First-principles data

Calculations on gaseous HfOBr⁺ (singlet, cation of: bromooxohafnium) with ωB97X-D3(BJ) yield a net Hirshfeld charge on the Hf atom of 1.37 e, a net Hirshfeld charge on the O atom of -0.37 e and a net Hirshfeld charge on the Br atom of 0.00 e.

Calculations on gaseous HfMeCl (name: chloro(methyl)hafnium) with ωB97X-D3(BJ) yield a net Hirshfeld charge on the Hf atom of 0.43 e, a sum of Hirshfeld atomic charges over the CH3 ligand of -0.20 e and a net Hirshfeld charge on the Cl atom of -0.23 e.

With ωB97X-D3(BJ), we obtain for gaseous HfS2 (name: hafnium disulfide) a net Hirshfeld charge on the Hf atom of 0.82 e and a Hirshfeld charge q(S) per atom of -0.41 e.

Calculations on gaseous HfMeF2⁻ (singlet, anion of: difluoro(methyl)hafnium) with ωB97X-D3(BJ) yield a net Hirshfeld charge on the Hf atom of 0.08 e, a sum of Hirshfeld atomic charges over the CH3 ligand of -0.39 e and a Hirshfeld charge q(F) per atom of -0.35 e.

With ωB97X-D3(BJ), we obtain for gaseous HfH(vinyl)3⁻ (doublet, rearranged, anion of: hydridotrivinylhafnium) a net Hirshfeld charge on the Hf atom of 0.46 e and a Hirshfeld spin population on the Hf atom of 0.52.

With ωB97X-D3(BJ), we obtain for gaseous HfCl2Br⁻ (singlet, anion of: bromodichlorohafnium) a net Hirshfeld charge on the Hf atom of -0.04 e, a Hirshfeld charge q(Cl) per atom of -0.32 e and a net Hirshfeld charge on the Br atom of -0.33 e.

With ωB97X-D3(BJ), we obtain for gaseous Hf(OH)3⁻ (singlet, anion of: trihydroxohafnium) a net Hirshfeld charge on the Hf atom of 0.06 e and a Hirshfeld (stockholder) charge on each hydroxo group of -0.35 e.

With ωB97X-D3(BJ), we obtain for gaseous HfCl2I⁺ (singlet, cation of: dichloroiodohafnium) a net Hirshfeld charge on the Hf atom of 0.96 e, a Hirshfeld charge q(Cl) per atom of -0.04 e and a net Hirshfeld charge on the I atom of 0.11 e.

With ωB97X-D3(BJ), we obtain for gaseous HfCp(NH2)3 (name: triamido(cyclopentadienyl)hafnium) a net Hirshfeld charge on the Hf atom of 0.65 e, a Hirshfeld partial charge on the cyclopentadienyl (Cp) ligand of -0.03 e and a Hirshfeld partial charge of each amido group of -0.20 e.

With ωB97X-D3(BJ), we obtain for gaseous HfCl4(PH3)⁻ (doublet, anion of: tetrachloro(phosphine)hafnium) a net Hirshfeld charge on the Hf atom of 0.30 e, a lowest Cl Hirshfeld atomic charge of -0.34 e, a Hirshfeld charge of the most positive chlorine atom of -0.33 e, a Hirshfeld charge on PH3 of 0.03 e, a Hirshfeld spin population on the Hf atom of 0.63 and a least positive Hirshfeld spin population of any chlorine atom of 0.02.

Calculations on gaseous HfCp(NH2)2⁺ (singlet, cation of: diamido(cyclopentadienyl)hafnium) with ωB97X-D3(BJ) yield a net Hirshfeld charge on the Hf atom of 0.93 e, a Hirshfeld partial charge on the cyclopentadienyl (Cp) ligand of 0.23 e and a Hirshfeld partial charge of each amido group of -0.08 e.

Calculations on gaseous Hf(SMe)4⁻ (doublet, anion of: tetrakis(methanethiolato)hafnium) with ωB97X-D3(BJ) yield a net Hirshfeld charge on the Hf atom of 0.33 e, a least positive Hirshfeld charge on one methanethiolato ligand of -0.34 e, a most positive Hirshfeld charge on one methanethiolato ligand of -0.31 e, a Hirshfeld spin population on the Hf atom of 0.70, a lowest Hirshfeld spin population on one methanethiolato ligand of 0.07 and a highest Hirshfeld spin population on one methanethiolato ligand of 0.08.

Calculations on gaseous HfCl2(OH) (name: dichloro(hydroxo)hafnium) with ωB97X-D3(BJ) yield a net Hirshfeld charge on the Hf atom of 0.62 e, a Hirshfeld charge q(Cl) per atom of -0.22 e, a Hirshfeld partial charge of the OH fragment of -0.17 e, a Hirshfeld spin population on the Hf atom of 0.95, a Hirshfeld spin on each Cl of 0.02 and a Hirshfeld spin population on the hydroxo ligand of 0.01.

Calculations on gaseous HfH2F⁺ (singlet, cation of: fluorodihydridohafnium) with ωB97X-D3(BJ) yield a net Hirshfeld charge on the Hf atom of 1.35 e, a Hirshfeld charge q(H) per atom of -0.10 e and a net Hirshfeld charge on the F atom of -0.16 e.

Calculations on gaseous HfF3(OH)⁻ (doublet, anion of: trifluoro(hydroxo)hafnium) with ωB97X-D3(BJ) yield a net Hirshfeld charge on the Hf atom of 0.41 e, a lowest F Hirshfeld atomic charge of -0.38 e, a Hirshfeld charge of the most positive fluorine atom of -0.35 e, a Hirshfeld partial charge of the OH fragment of -0.32 e, a Hirshfeld spin population on the Hf atom of 0.92 and a Hirshfeld spin on each F of 0.02.

Calculations on gaseous HfMe2⁻ (doublet, anion of: dimethylhafnium) with ωB97X-D3(BJ) yield a net Hirshfeld charge on the Hf atom of -0.18 e, a Hirshfeld partial charge on each Me ligand of -0.41 e, a Hirshfeld spin population on the Hf atom of 0.97 and a Hirshfeld spin population per CH3 ligand of 0.02.